Computed values

NaBr·2H2O (P21/c)
functional: r²SCAN+rVV10
C11: 26.8 GPa
C12: 13.6 GPa
C13: 15.8 GPa
C22: 33.3 GPa
C23: 17.0 GPa
C33: 30.7 GPa

Zr2NiRh (P21/m)
functional: r²SCAN
C46: -3.1 GPa

SrAlB3O6F2 (P21/c)
functional: r²SCAN
C44: 44.0 GPa
C55: 38.7 GPa
C66: 69.1 GPa
C15: 21.5 GPa
C25: 22.3 GPa
C35: -2.1 GPa

Ba2Pt3AgGa4 (P-4m2)
functional: r²SCAN
C11: 115 GPa
C12: 64.2 GPa
C13: 75.9 GPa
C33: 102 GPa
C44: 29.4 GPa
C66: 5.7 GPa

C4H11GaN2S2 (P21/c)
functional: r²SCAN+rVV10
C11: 51.7 GPa
C12: 12.6 GPa
C13: 11.8 GPa
C22: 30.8 GPa
C23: 17.5 GPa
C33: 24.2 GPa

PtCu2AuZn4 (Pmm2)
functional: r²SCAN
C11: 228 GPa
C12: 105 GPa
C13: 104 GPa
C22: 192 GPa
C23: 136 GPa
C33: 204 GPa

C10H22O2Sn (P-1)
functional: r²SCAN+rVV10
C44: 8.1 GPa
C55: 6.0 GPa
C66: 3.5 GPa
C14: 1.4 GPa
C15: 0.0 GPa
C16: 0.7 GPa

BaPtGe3 (I4mm)
functional: r²SCAN
C11: 142 GPa
C12: 54.2 GPa
C13: 55.8 GPa
C33: 140 GPa
C44: 48.7 GPa
C66: 44.5 GPa

Co5Ni4Pt4 (I4/m)
functional: r²SCAN
C16: -28.8 GPa

Zr5Si2Sb2 (Cmce)
functional: r²SCAN
C11: 206 GPa
C12: 83.1 GPa
C13: 73.4 GPa
C22: 221 GPa
C23: 54.3 GPa
C33: 220 GPa

BaMg5Au3 (Cmcm)
functional: r²SCAN
C11: 66.4 GPa
C12: 40.2 GPa
C13: 44.7 GPa
C22: 91.8 GPa
C23: 36.9 GPa
C33: 71.8 GPa

potassium yttrium diphosphate (KYP2O7) (P21/c)
functional: r²SCAN
C44: 13.5 GPa
C55: 14.4 GPa
C66: 51.6 GPa
C15: 7.1 GPa
C25: 4.4 GPa
C35: -11.0 GPa

BaRhSbO6 (P312)
functional: r²SCAN
C11: 197 GPa
C12: 105 GPa
C13: 52.9 GPa
C33: 103 GPa
C44: 32.6 GPa
C15: 15.6 GPa

Ag3AuF12 (P-1)
functional: r²SCAN
C45: 1.4 GPa
C46: -3.5 GPa
C56: -0.7 GPa

C12H12Ho2N2O16 (P-1)
functional: r²SCAN+rVV10
C24: 7.5 GPa
C25: -15.8 GPa
C26: -14.0 GPa
C34: 2.5 GPa
C35: -20.4 GPa
C36: 9.7 GPa

Ti2CoGe2 (C2/m)
functional: r²SCAN
C11: 264 GPa
C12: 124 GPa
C13: 94.2 GPa
C22: 227 GPa
C23: 125 GPa
C33: 238 GPa